Simulation summary

r2SCAN run on AlPd4 in P213, (001)-oriented surface, film thickness 6.6 Å finished: electronic DOS in a window of about ±0.2 eV centered on the Fermi energy = 0.560 states/eV per atom
PBEsol run on MgSr2Zn, slab cut parallel to the (110) plane, approx. thickness 8 Å, In instead of the outermost Mg (remark: doubtful) finished: electronic DOS in a window of about ±0.2 eV centered on the Fermi energy = 1.033 states/eV per atom
HISS run on InPd2Ti2 in P4/mbm, (100)-oriented surface, film thickness 3.7 Å finished: electronic DOS in a window of about ±0.2 eV centered on the Fermi energy = 0.497 states/eV per atom
PBEsol run on Al4Cu2Fe in R-3m, (0001)-oriented surface, film thickness 13.2 Å finished: electronic DOS in a window of about ±0.2 eV centered on the Fermi energy = 0.418 states/eV per atom, spin polarization near the Fermi level = 30.69 %, maximum site-projected spin moment = 0.679 Bohr magnetons
r2SCAN run on N4ScZr4 in I4/m finished: electronic DOS in a window of about ±0.2 eV centered on the Fermi energy = 0.359 states/eV per atom
PBEsol run on MnMoV2 in F-43m, (110)-oriented surface, film thickness 4.2 Å finished: electronic DOS in a window of about ±0.2 eV centered on the Fermi energy = 1.193 states/eV per atom
r2SCAN+SOC run on Ga2SrYZn2 in P-3m1, (11-20)-oriented surface, film thickness 6.7 Å finished: electronic DOS in a window of about ±0.2 eV centered on the Fermi energy = 0.784 states/eV per atom
r2SCAN+rVV10 run on Ti4Fe5Ga in P4/mmm, (110) surface, 6.2 Å film (remark: doubtful) finished: electronic DOS in a window of about ±0.2 eV centered on the Fermi energy = 0.793 states/eV per atom, spin polarization near the Fermi level = -31.70 %, maximum site-projected spin moment = 2.473 Bohr magnetons
PBEsol run on TiTaMn, (110) film, about 11 Å thick, with Hf for the outermost Mn finished: electronic DOS in a window of about ±0.2 eV centered on the Fermi energy = 0.991 states/eV per atom
BEEF-vdW run on NiSi2Zr in Cmcm, (001)-oriented surface, film thickness 5.7 Å finished: electronic DOS in a window of about ±0.2 eV centered on the Fermi energy = 0.659 states/eV per atom
HSE06 run on Au3Y in Pmmn, (001)-oriented surface, film thickness 15.3 Å finished: electronic DOS in a window of about ±0.2 eV centered on the Fermi energy = 0.420 states/eV per atom
rev-vdW-DF2 run on Ag4ScY in Cmmm, (100)-oriented surface, film thickness 5.1 Å finished: electronic DOS in a window of about ±0.2 eV centered on the Fermi energy = 0.956 states/eV per atom
PBEsol run on Ag2AlBa in P63/mmc, (10-10)-oriented surface, film thickness 4.0 Å finished: electronic DOS in a window of about ±0.2 eV centered on the Fermi energy = 0.828 states/eV per atom
HSE06 run on CoGe4Pt in R-3m, (11-20)-oriented surface, film thickness 8.1 Å finished: electronic DOS in a window of about ±0.2 eV centered on the Fermi energy = 0.372 states/eV per atom
r2SCAN run on CFe2, slab cut parallel to the (010) plane, thickness ≈ 10 Å finished: electronic DOS in a window of about ±0.2 eV centered on the Fermi energy = 0.535 states/eV per atom, spin polarization near the Fermi level = -27.47 %, maximum site-projected spin moment = 3.055 Bohr magnetons
optB86b-vdW run on AgAuIn2Ni in P3m1 finished: electronic DOS in a window of about ±0.2 eV centered on the Fermi energy = 0.476 states/eV per atom
PBEsol run on Ta2MoSi2 in P4/mbm, (100) surface, 13.1 Å film finished: electronic DOS in a window of about ±0.2 eV centered on the Fermi energy = 0.478 states/eV per atom
r2SCAN run on Co5Fe in P4/mmm, (110)-oriented surface, film thickness 5.2 Å finished: electronic DOS in a window of about ±0.2 eV centered on the Fermi energy = 0.718 states/eV per atom, spin polarization near the Fermi level = -60.70 %, maximum site-projected spin moment = 3.043 Bohr magnetons
r2SCAN run on CaPPd2Si in I4mm, (100)-oriented surface, film thickness 8.2 Å finished: electronic DOS in a window of about ±0.2 eV centered on the Fermi energy = 0.511 states/eV per atom
LDA run on BaSn2Ge2 in I4/mmm, (100) surface, 9.8 Å film (remark: doubtful) finished: electronic DOS in a window of about ±0.2 eV centered on the Fermi energy = 0.455 states/eV per atom
r2SCAN run on Mn4TiZr in P-3m1, (10-10)-oriented surface, film thickness 4.1 Å (remark: doubtful) finished: electronic DOS in a window of about ±0.2 eV centered on the Fermi energy = 0.797 states/eV per atom, spin polarization near the Fermi level = -6.37 %, maximum site-projected spin moment = 3.750 Bohr magnetons
r2SCAN+SOC run on La2RhSe in R-3m, (11-20)-oriented surface, film thickness 4.1 Å (remark: doubtful: the average over energy may be far from the value at the Fermi level itself, and can even change the other way) finished: electronic DOS in a window of about ±0.2 eV centered on the Fermi energy = 0.711 states/eV per atom
HSE06 run on TiTaMoRh in F-43m, (110) surface, 4.4 Å film finished: electronic DOS in a window of about ±0.2 eV centered on the Fermi energy = 0.511 states/eV per atom
LDA run on Hf4Rh5Sc in P4/mmm, (110)-oriented surface, film thickness 9.2 Å finished: electronic DOS in a window of about ±0.2 eV centered on the Fermi energy = 0.607 states/eV per atom
r2SCAN run on Fe2Hf3Si4 in C2/m, (010) surface, 3.9 Å film finished: electronic DOS in a window of about ±0.2 eV centered on the Fermi energy = 0.387 states/eV per atom, spin polarization near the Fermi level = -7.98 %, maximum site-projected spin moment = 2.464 Bohr magnetons
PBEsol+U+SOC run on GdPdSb in P63mc finished: electronic DOS in a window of about ±0.2 eV centered on the Fermi energy = 0.149 states/eV per atom, maximum site-projected spin moment = 6.867 Bohr magnetons, largest magnitude of the atomic orbital moment μ_L = 0.004 Bohr magnetons
HSEsol run on BiMg5Rh6, slab cut parallel to the (010) plane, ~13 Å thick ({110} of the parent cubic lattice) finished: electronic DOS in a window of about ±0.2 eV centered on the Fermi energy = 0.304 states/eV per atom
HSE06 run on B2Fe4Nb in Cmmm, (100)-oriented surface, film thickness 5.0 Å finished: electronic DOS in a window of about ±0.2 eV centered on the Fermi energy = 0.422 states/eV per atom, spin polarization near the Fermi level = 3.35 %, maximum site-projected spin moment = 3.025 Bohr magnetons
PBEsol run on Ag5Al, slab cut parallel to the (11-20) plane, ~9 Å thick ({110} of the parent cubic lattice) finished: electronic DOS in a window of about ±0.2 eV centered on the Fermi energy = 0.372 states/eV per atom
r2SCAN run on OTa in Pm-3m finished: electronic DOS in a window of about ±0.2 eV centered on the Fermi energy = 0.270 states/eV per atom
LDA run on Ge2Ir in Fm-3m finished: electronic DOS in a window of about ±0.2 eV centered on the Fermi energy = 0.403 states/eV per atom, ⟨v_F⟩ = 7.294 10⁵ m/s
HSE06 run on Si2Ta2W in P4/mbm, (101)-oriented surface, film thickness 12.4 Å finished: electronic DOS in a window of about ±0.2 eV centered on the Fermi energy = 0.396 states/eV per atom